Calculated properties

monoclinic Cs2SrSn2S4 (C2/m), (100)-oriented surface, 7.9-Å-thick slab / HISS+SOC (remark: doubtful: it includes the strain energy of another functional's geometry) / specific surface energy 0.13 J m⁻²
orthorhombic Sc2HfPd3Ge3 (Amm2), (010)-oriented surface, 17.4-Å-thick slab / r²SCAN / specific surface energy 1.77 J m⁻²
rhombohedral Hf3ZrC2N2 (R3m), (11-20)-oriented surface, 4.8-Å-thick slab / HISS (remark: doubtful: it includes the strain energy of another functional's geometry) / specific surface energy 3.79 J m⁻²
SrAg3Ga (I4mm), (100) surface, 9.4 Å film / HSE06 (remark: doubtful: it includes the strain energy of another functional's geometry) / specific surface energy 0.71 J m⁻²
rhombohedral YNi2In (R-3m), (11-20)-oriented surface, 4.4-Å-thick slab / PBEsol / specific surface energy 1.22 J m⁻²
orthorhombic Ba2MgBi2 (Cmc21), (100)-oriented surface, 5.0-Å-thick slab / HSE06 / specific surface energy 0.51 J m⁻²
tetragonal Pt2PdNi6 (P42/mnm), (100)-oriented surface, 7.7-Å-thick slab / PET-OMat-S (machine-learned potential) / specific surface energy 2.28 J m⁻²
rock-salt ThC (Fm-3m), (001) surface, 7.9 Å film / rev-vdW-DF2 (remark: doubtful: it includes the strain energy of another functional's geometry) / specific surface energy 1.18 J m⁻²
tetragonal W3Mo (I4/mmm), (100)-oriented surface, 4.5-Å-thick slab / r²SCAN / specific surface energy 3.25 J m⁻²
tetragonal tin disulfide (I-42d), (110)-oriented surface, 8.1-Å-thick slab / r²SCAN / specific surface energy 0.61 J m⁻²
tetragonal Hf2TiNi (P4/mmm), (110)-oriented surface, 6.6-Å-thick slab / PET-OMat-S (machine-learned potential) / specific surface energy 1.50 J m⁻²
monoclinic yttrium pentaphosphide (P21/m), (001)-oriented surface, 15.5-Å-thick slab / r2SCAN+rVV10 / specific surface energy 1.74 J m⁻²
monoclinic MnBiS2Br (C2/m), (100)-oriented surface, 12.5-Å-thick slab / HSE06 (remark: not the ground state) / specific surface energy 0.33 J m⁻²
orthorhombic Y2BiSbO8 (Cmmm), (010)-oriented surface, 10.8-Å-thick slab / r2SCAN+rVV10 / specific surface energy 0.94 J m⁻²
hexagonal Mo2CSi (P-6m2), (11-20)-oriented surface, 8.9-Å-thick slab / HISS (remark: doubtful: it includes the strain energy of another functional's geometry) / specific surface energy 2.72 J m⁻²
hexagonal SrAuBi (P63mc), (11-20)-oriented surface, 9.6-Å-thick slab / PBEsol / specific surface energy 0.67 J m⁻²